Simulation summary

* the transition state of the gas-phase reaction Hf(N(CH3)2)3Cp + SiH3OH → Hf(N(CH3)2)2(OSiH3)Cp + HN(CH3)2, singlet path; second reactant: a molecular model of a lone silanol, in its smallest model; surface modeled: silica: ωB97X-D3(BJ) forming H–N bond length 1.68 Å, BO_Mayer(H–N) of the forming bond 0.11
* vacuum-separated Hf0.5Zr0.5O2 (-111) slab containing 6 cation layers and constructed from the monoclinic structure (space group P21/c), Hf and Zr in alternate planes, bare, doped with 1 Ge for Hf per 44 Å² cell, dopants in the second cation layer: one-shot HSE06 on r2SCAN+rVV10 orbitals and geometries (remark: not checked against measurements) solution energy (rutile GeO2 consumed, monoclinic HfO2 formed) 1.101 eV per Ge
* a-Ta2O5 (4.7 OH/nm²), reaction [C2H3O2]H* + Ru(EtCp)2 → [C2H3O2]Ru(EtCp)* + EtCpH (Ru(EtCp)2 = bis(ethylcyclopentadienyl)ruthenium) at a full inhibitor layer of acetic acid (bound by AcOH + OH* → C2H3O2* + H2O; 3.9 per nm²), less one molecule per cell,, 1.27 nm² cell: HSE06-D3(BJ)//r2SCAN+rVV10 (remark: not checked against measurements; from a constrained structure, not a true saddle; one patch of a glass that a learned potential made; the slab has a lower form) ΔETS (vs. separated reactants) 1.08 eV, reaction barrier from the adsorbed state 2.69 eV
* SiO2 on biaxially strained Si0.75Ge0.25(001) (in-plane lattice constant of Si), Si dangling bond (backed by two Si and one Ge, a model of the Pb1 centre) near the interface, 1.0 Å into the Si0.75Ge0.25 from interface 1, total charge 0, reaction: Si-H + H2O → Si-OH + H2: HSE06 (remark: one path at one site in one model; not checked against measurements) IS energy vs. isolated neutral passivated site + H2O(g) 0.02 eV, saddle-point energy measured from the neutral passivated site and a gas-phase H2O molecule at infinite separation 2.16 eV
* monoclinic hafnium oxide, N_O, charge 0, spin 1/2, on the O site with 3 Hf at a mean 2.08 Å, about C1 symmetry, nucleus: Hf with 6 O at 2.04 to 2.23 Å and 1 N at 2.10 Å, 2.1 Å from the atom with the most spin: DD-PBE0 on HSE06 geometries (remark: this charge is never the stable one) local spin population from Voronoi analysis -0.002 electrons
* amorphous InGaZnO4, O atom (bonded to 3 In and 1 Ga; 3.98 Å from the defect) at interstitial H (charge -1; as H on metal; nearest metals Zn at 1.7 Å, In at 1.9 Å, Zn at 2.4 Å, In at 3.1 Å and Ga at 3.5 Å): LAK on r2SCAN geometries (remark: such values missed their lab check; a learned potential made the glass; usually not the lowest form at this charge) ¹⁷O quadrupole coupling C_Q (eQV_zz/h) -2.52 MHz
* 3C-SiC [F-43m], F on C's site, 3C polytype, charge +2, spin 1/2, about C3v symmetry, nucleus: C with 4 Si at 1.87 to 1.89 Å, 4.53 Å from the atom with the most spin, mean of 3 alike: r2SCAN on HSE06 geometries (remark: probably depends on the cell's size; in a test radical the isotropic part was over 25% off the all-electron value) ¹³C Fermi contact term a 16.2 MHz, ¹³C anisotropic hyperfine parameter b (A∥ = a + 2b) 0.25 MHz
* neutral Si atom interacting with a neutral Ge atom in vacuum, lowest electronic state found, classical scattering by the repulsive part of the potential, by centre-of-mass energy: scalar-relativistic MP2 (remark: not checked against measurements) σm at 100 eV 3.12 Å², σm at 300 eV 1.83 Å², σm at 1000 eV 0.940 Å², σm at 3000 eV 0.436 Å²
* reaction Ru(CH2CHCH2)2(cod)* → Ru(CH2CHCH2)(CH2CHCH)(cod)* + H* on Ru(0001), cod: 1,5-cyclooctadiene: optB88-vdW//rev-vdW-DF2 (remark: the same calculation in rev-vdW-DF2 missed its lab check; it probably has a faster way to split) Ea from the adsorbed reactant 0.25 eV, transition-state energy relative to the gas-phase reactant -1.20 eV
* reaction MoH2* + H* → MoH* + H2* on the Mo(110) surface: harmonic transition-state theory on rev-vdW-DF2 (remark: this method missed its lab check on barriers; only an estimate, as no saddle converged) log10 of the site-normalized forward rate constant in s⁻¹ at unit coverages, 200 °C 1.4, log10 of the site-normalized forward rate constant in s⁻¹ at unit coverages, 300 °C 3.6, log10 of the site-normalized forward rate constant in s⁻¹ at unit coverages, 400 °C 5.2, log10 kb (s⁻¹ per site, unit coverages) at 300 °C 11.8
* gas-phase reaction e + RhBr2 → RhBr + Br⁺ + 2e: B2GP-PLYP-D3(BJ)//ωB97X-D3(BJ) (remark: not checked against measurements) thermodynamic threshold (T = 0 K) 14.09 eV
* H_i defect in amorphous In-Ga-Zn oxide, cation ratio In:Ga:Zn = 2:1:1, 171-atom sample no. 6, Fermi level at the conduction band minimum, against ½H2: HISS (remark: a learned potential made the glass; the activation energy is too high, to judge by measurements) E_f + Em (lowest formation energy, long-range migration barrier), q = +1 0.50 eV
* clean tungsten (110) surface, reaction C5H13O2Si* + H2O → C5H14O3Si + H* at a full inhibitor layer of trimethoxy(propyl)silane (bound by Si(nPr)(OMe)3 → SiC5H13O2* + CH2O* + ½ H2; 2.0 per nm²), 1.48 nm² cell, gas at 10 Pa: transition-state theory on rev-vdW-DF2//r2SCAN+rVV10 (remark: r2SCAN+rVV10 missed its lab check on layers' densities and losses; a lower path may exist; other bonds change too; the loss may only thin the layer; the reference surface relaxed to a lower form; with estimated vibrations) log10 of the site-normalised net rate (s⁻¹) at 150 °C, parallel reactions not considered -9.0, log10 of the site-normalised net rate (s⁻¹) at 250 °C, parallel reactions not considered -7.1, log10 of the site-normalised net rate (s⁻¹) at 350 °C, parallel reactions not considered -5.8, log10 of the site-normalised net rate (s⁻¹) at 450 °C, parallel reactions not considered -4.9
* substrate-free ZrO2 film with a thickness of 6 cation layers, cut parallel to the (001) plane of the polar Pca21 crystal, polar axis c, with 1 × (NH2⁻ added on the positive face and H⁺ added on the negative face) per 27 Å² cell: one-shot HSE06 on r2SCAN+rVV10 orbitals and geometries (remark: this method missed its lab check; sensitive to the arrangement of H; the k-mesh can miss a band edge) IP (bulk VBM, P⁺ surface) 6.23 eV, bulk-based ionization potential (IP) of the negative polar face 7.57 eV
* amorphous MoO3 with 4.1 × 10¹⁴ OH/cm² (model of Mo native oxide), reaction O-H* + Hf(NMe2)4 → O-Hf(NMe2)3* + HNMe2 (Hf(NMe2)4 = tetrakis(dimethylamido)hafnium) at a full inhibitor layer of (dimethylamino)trimethylsilane (bound by SiMe3(NMe2) + H* → SiC3H9* + C2H7N; 2.7 per nm²), 1.46 nm² cell, gas at 10 Pa: transition-state theory on HSE06-D3(BJ)//r2SCAN+rVV10 (remark: not checked against measurements; a surface atom is drawn up, over an unknown barrier; from a constrained structure, not a true saddle; its electronic state is in doubt; may be too low, as electrons probably enter the slab's coarsely sampled conduction band; one patch of a glass that a learned potential made; the top may be a constrained point on the way into the layer; with estimated vibrations) Arrhenius Ea of the reaction from the adsorbed state at 250 °C 1.11 eV, log10 of the forward rate constant from the adsorbed state (s⁻¹) at 250 °C 1.1, common logarithm of the rate coefficient for the reverse process (per second) at 250 °C -2.8, log10 of the probability of reaction per gas-surface collision at 250 °C -10.7
* the reaction SiF3I* → SiF2I* + F* on Si-terminated hexagonal MoSi2(10-11): RPBE//rev-vdW-DF2 (remark: a lower path, on which other bonds change too, may exist; further bonds break past the saddle; the reactant is unbound in this method, so this means little) Ea from the adsorbed reactant 1.43 eV
* splitting of the germanium–hydrogen bond of GeH2(SiH3)–H (a cluster mimicking SiGe) by HF dissolved in water, 3 further explicit waters, etchant at 1 mol/L, direct path with no adduct: ωB97M-V/SMD//B3LYP-D4 (remark: this method missed its lab check) electronic energy of the reactant complex relative to the isolated reactants -16.4 kJ/mol, electronic energy of the transition state relative to the separated reactants (Ge-F forms, Ge-H breaks and 4 H transfers) 101.6 kJ/mol, electronic energy of the product complex relative to the isolated reactants -7.0 kJ/mol
* 211 MAX phase vanadium aluminum carbide, (0001) top surface, current along [11-20], single crystal with fully diffuse surfaces: r2SCAN + a Boltzmann size-effect model (remark: not checked against measurements; its bulk resistivity comes from a calculation that missed its lab check) 295 K resistivity of a square nanowire, 5 nm × 5 nm cross-section 26.9 uOhm cm, 295 K resistivity of a square nanowire, 10 nm × 10 nm cross-section 20.4 uOhm cm, 295 K resistivity of a square nanowire, 20 nm × 20 nm cross-section 17.0 uOhm cm
* cubic scandium oxide [Ia-3], Zr_Sc, in its lowest form at each charge: r²SCAN (remark: not checked against measurements) (1−/1+) thermodynamic transition level above the valence band edge 4.38 eV, pressure coefficient of the energy separation from the VBM up to the (+1/-1) level 13 meV/GPa, pressure dependence of the (+1/-1) level depth below EC, d(EC − ET)/dP -5 meV/GPa
* third transition state in the aqueous cleavage of the Si-O bond of Si(OH)3-OSiH3 (a cluster model of SiO2) by water (helped by H3PO4), 3 further explicit waters, etchant at 1 mol/L, associative path; at this point: H transfer: B3LYP-D4/C-PCM r(Si–O_leaving) 1.889 Å, imaginary frequency (absolute value) 271 cm-1
* CH2 on Al/Ni-terminated NiAl(110) with 5.3 preadsorbed CH3 per nm², 0.94 nm² cell: RPBE//rev-vdW-DF2 (remark: the same calculation in rev-vdW-DF2 missed its lab check on clean surfaces) formation energy (reference species: CH4(g), H2(g)) 1.79 eV, adsorption energy relative to that on the clean surface (positive = destabilized) -0.17 eV
* neutral H atom interacting with a neutral Mo atom in vacuum, lowest electronic state found, relative to the separate atoms: scalar-relativistic PBE0 (remark: not checked against measurements) energy relative to the separated atoms at R = 1.2 Å 0.974 eV, energy relative to the separated atoms at R = 1.3 Å -0.528 eV, energy relative to the separated atoms at R = 1.4 Å -1.459 eV
* added fluorine atom in amorphous Ru50Ta50, mean over cells, without zero-point energy: PBEsol on rescaled r2SCAN geometries (remark: not checked against measurements; a learned potential made the glass) incorporation energy per atom at the most stable site (F2 gas reference) -1.86 eV
* gaseous HfCp2(OH)2⁻, doublet, anion of: bis(cyclopentadienyl)dihydroxohafnium: ωB97X-D3(BJ) (remark: more diffuse functions might bind the anion more; the ion is at best metastable) widest Cp-Hf-O bond angle 109 deg, ∠O–Hf–O 80 deg
* hydroxylated In2O3 (bixbyite) (111), 3.4 bridging OH/nm^2, reaction O-H* + Sn(iPr)(NMe2)3 → O-Sn(iPr)(NMe2)2* + HNMe2 (first ligand exchange), 1.78 nm² cell: HSE06-D3(BJ)//r2SCAN+rVV10 (remark: not checked against measurements) adsorption energy before reaction (negative if bound) -1.77 eV, reaction energy with both reactants and products at infinite separation -0.97 eV, reaction energy from separated reactants to separated products, best site found -2.07 eV, E(adsorbed products) − E(separated reactants), before desorption -1.69 eV, energy of desorption of the gaseous product 0.72 eV
* Mo/N-terminated β-Mo2N(001) with adsorbed HCHO: rev-vdW-DF2 (remark: this method missed its lab check) E_ads (negative if bound) -2.32 eV, formation energy relative to CH4(g), H2O(g) and H2(g) 0.02 eV
* amorphous SiO2 with 4.1 OH per nm², reaction [C5H12O2Si]H* + RuO4 → [C5H12O2Si]ORuO2(OH)* at a full inhibitor layer of trimethoxy(propyl)silane (bound by Si(nPr)(OMe)3 + H* → SiC5H13O2* + CH4O; 2.8 per nm²), 1.45 nm² cell, gas at 10 Pa: transition-state theory on optB88-vdW//r2SCAN+rVV10 (remark: not checked against measurements; an unconfirmed saddle; one patch of a glass that a learned potential made; the slab has a lower form; with estimated vibrations) Arrhenius Ea of the reaction from the adsorbed state at 250 °C 0.75 eV, log10 of the forward rate constant from the adsorbed state (s⁻¹) at 250 °C 5.4, common logarithm of the rate coefficient for the reverse process (per second) at 250 °C 1.0, log10(r_fwd / s⁻¹) per site at 250 °C, reverse reaction neglected -2.6
* α-aluminum fluoride, C_i: G0W0@r2SCAN + r2SCAN relaxation energies (remark: a lower state may be missing; the guest may have taken a host atom's site; an unsure finite-size correction; the host's gap may be too narrow; not converged with the cell's size; not checked against measurements) (2+/4+) thermodynamic transition level above the valence band edge 3.98 eV
* cubic zirconium monophosphide, r2SCAN structure: r²SCAN average Fermi velocity 8.67 ×10⁵ m/s
* Co4SnSb12 [Im-3], r2SCAN structure: HSE06 Sharvin conductance per unit area through the (001) plane 0.254 ×10¹⁵ S/m², Sharvin conductance per unit area through the (110) plane 0.279 ×10¹⁵ S/m², Sharvin conductance per unit area through the (111) plane 0.288 ×10¹⁵ S/m²
* isolated chromium atom on a free-standing hexagonal BN monolayer with a single nitrogen vacancy: HSE06+rVV10 on r2SCAN+rVV10 geometries (remark: not checked against measurements) penetration barrier from above, relative to the landing site 2.71 eV, crossing barrier from the lower face to the upper face, with the landed adatom as initial state 2.71 eV
* orthorhombic disilicon dinitride oxide (Si2N2O) [Cmc21], V_N, net spin 0 μB at charge -1 and 1 μB at charge -2: DD-r2SCAN (remark: such values missed their lab check) energy released on relaxing charge state -1 from the equilibrium geometry of charge state -2 to its own 1.01 eV, mean number of phonons emitted (Huang–Rhys factor) on relaxing in charge state -1 from the charge -2 geometry 16, effective phonon energy ħΩ in charge state -1, along the -1/-2 configuration coordinate 54 meV, energy released on relaxing charge state -2 from the equilibrium geometry of charge state -1 to its own 0.96 eV, mean number of phonons emitted (Huang–Rhys factor) on relaxing in charge state -2 from the charge -1 geometry 15, effective phonon energy ħΩ in charge state -2, along the -1/-2 configuration coordinate 53 meV